Simulation summary

compound & space group & functional & remark & R at 589 nm [%] & index of refraction at 589 nm & extinction coefficient k at 589 nm \\
\hline
tetragonal PbCdSeTe & P4/nmm & PBEsol+D3(BJ) & doubtful: the result may owe much to the strain of another method's geometry & 61.09 & 4.869 & 3.952 \\